{"formula": "AsP₃", "case": "As-site Pb in a sheet, site fraction 1/12", "xc": "PBEsol+D3(BJ)", "remark": "doubtful: it includes the strain energy of another functional's geometry", "substitution energy [eV]": 1.04}
{"formula": "MgHgZnS3", "sg": "C2", "case": "Bi substituting for Hg, 1 in 5", "xc": "SevenNet-l3i5+D3(BJ) (machine-learned potential)", "substitution energy [eV]": 0.49}
{"formula": "BaSi₂", "sg": "R-3m, #166", "case": "Ba-site La, site fraction 1/8", "xc": "DFT-HSE06", "remark": "doubtful: it includes the strain energy of another functional's geometry", "substitution energy [eV]": -0.64}
{"formula": "RuPtNi₂Al₄", "sg": "P4/mmm, #123", "case": "Pt-site Cu, site fraction 1/4", "xc": "PET-OMat-S (machine-learned potential)", "substitution energy [eV]": 1.71}
{"formula": "MgSc₃Au₂", "sg": "Pmc2₁, #26", "case": "Mg-site In, site fraction 1/4", "xc": "SevenNet-l3i5 (machine-learned potential)", "substitution energy [eV]": -0.28}
{"formula": "alpha-cristobalite GeO₂", "case": "Ge-site Pt, site fraction 1/8", "xc": "DFT-HSE06", "substitution energy [eV]": 6.35}
{"formula": "Ba₂AgZn₄Al₃", "sg": "P-4m2, #115", "case": "Ag-site Pb, site fraction 1/4", "xc": "r²SCAN+rVV10", "substitution energy [eV]": -0.42}
{"formula": "In₂AlAs₃", "sg": "Pm, #6", "case": "Al-site Sn (site 1 of 2), site fraction 1/4", "xc": "DFT-PBEsol", "remark": "doubtful", "substitution energy [eV]": 1.18}
{"formula": "CuGa₃As₂Te₂", "sg": "P-4m2, #115", "case": "As-site Bi, site fraction 1/8", "xc": "DFT-HSE06", "remark": "doubtful: it includes the strain energy of another functional's geometry", "substitution energy [eV]": 1.08}
{"formula": "ordered InP₀.₄As₀.₆", "sg": "C2, #5", "case": "P-site Si, site fraction 1/6", "xc": "PET-MAD-S 1.6 (machine-learned potential)", "substitution energy [eV]": 1.58}
{"formula": "NiAl3", "sg": "Pmmm", "case": "Zn substituting for Ni, 1 in 8", "xc": "optB88-vdW", "remark": "doubtful: it includes the strain energy of another functional's geometry", "substitution energy [eV]": 1.03}
{"formula": "In₃GaP₂As₂", "sg": "R3m, #160", "case": "As-site Ge (site 3 of 4), site fraction 1/12", "xc": "mBEEF", "remark": "doubtful: it includes the strain energy of another functional's geometry", "substitution energy [eV]": 1.50}
{"formula": "Ir₂Rh₇", "sg": "P-31m, #162", "case": "Ir-site Pt, site fraction 1/6", "xc": "DFT-r2SCAN", "substitution energy [eV]": 0.07}
{"formula": "As2Se3", "sg": "C2/m", "case": "Cu substituting for As (6-fold site), 1 in 12", "xc": "SevenNet-l3i5 (machine-learned potential)", "remark": "doubtful: it includes the strain energy of another functional's geometry", "substitution energy [eV]": 0.40}
{"formula": "ZrPd3Ge2", "sg": "Pmc21", "case": "Na substituting for Zr, 1 in 4", "xc": "r²SCAN+SOC", "remark": "doubtful: it includes the strain energy of another functional's geometry", "substitution energy [eV]": 1.52}
{"formula": "enargite-type Cu₃SbS₄", "case": "Cu-site Si (site 1 of 2), site fraction 1/12", "xc": "DFT-HSE06", "substitution energy [eV]": 0.66}
{"formula": "Ga₃AlBAs₅", "sg": "Cm, #8", "case": "Ga-site Si (site 2 of 3), site fraction 1/15", "xc": "DFT-PBEsol", "substitution energy [eV]": 1.13}
{"formula": "LiSrBi", "sg": "Pnma, #62", "case": "Sr-site Ca, site fraction 1/8", "xc": "DFT-HSE06", "substitution energy [eV]": 0.17}
{"formula": "Ca₂Ir₃RhP₄", "sg": "C222, #21", "case": "P-site As (site 1 of 3), site fraction 1/12", "xc": "DFT-PBEsol", "substitution energy [eV]": 0.96}
{"formula": "Cd₄Zn₄S₅Te₃", "sg": "P3m1, #156", "case": "S-site Br (site 5 of 5), site fraction 1/15", "xc": "DFT-r2SCAN", "substitution energy [eV]": 0.88}
{"formula": "Rb₂H₂SeO₂Cl₄", "sg": "Cmc2₁, #36", "case": "O-site F (3-fold site), site fraction 1/8", "xc": "DFT-HSE06", "remark": "doubtful: it includes the strain energy of another functional's geometry", "substitution energy [eV]": -0.10}
{"formula": "ScIrAu2", "sg": "P4/mmm", "case": "La substituting for Sc, 1 in 8", "xc": "PET-OMat-S (machine-learned potential)", "substitution energy [eV]": 0.90}
{"formula": "chalcostibite CuSbS₂", "case": "Cu-site Cr, site fraction 1/8", "xc": "DFT-r2SCAN", "substitution energy [eV]": 0.19}
{"formula": "Zr₄O", "sg": "R-3, #148", "case": "O-site C (site 1 of 2), site fraction 1/6", "xc": "DFT (LDA)", "remark": "doubtful: it includes the strain energy of another functional's geometry", "substitution energy [eV]": 4.70}